DFT results

- TiO2 in the rutile structure with Ga on 2 of the Ti sites and 1 O site left vacant in 8 formula units, lowest-energy configuration found, (001) film under -2% biaxial strain, space group Cm, ideal rutile axes with a ≤ b: PBEsol on r2SCAN+rVV10 geometries (remark: not checked against measurements) mean Born dynamical charge of gallium in the a direction 3.24 e, mean Ga BEC along b 3.24 e, avg. Ga Born effective charge (BEC, cc component) 4.00 e, mean Born dynamical charge of titanium in the a direction 5.98 e, mean Ti BEC along b 5.98 e, avg. Ti Born effective charge (BEC, cc component) 6.64 e